DFT results

With DFT-r2SCAN, we obtain for a La atom occupying a Sr lattice site in tetragonal SrCr$_{2}$P$_{2}$ in I4/mmm (sublattice concentration 1/5) a substitution energy E$_{sub}$ of -0.72 eV.